TbBi (Pm-3m), (111) surface by r2SCAN+rVV10 → surface energy per unit area 0.68 J m⁻²
orthorhombic BeSiN2 (Pna21, #33) by HSE06, without spin-orbit coupling → computed bandgap of the photodiode absorber 6.50 eV
Al2SiTe (I-42d, #122), pair: Si Te by a learned potential, in random cells that it relaxed and DFT didn't → ordering energy from a machine-learning potential, with cells relaxed by the potential rather than by DFT 79 meV/atom
MgCuSb(410) surface (Pnma, #62) by r2SCAN meta-GGA → surface energy per unit area 0.56 J m⁻²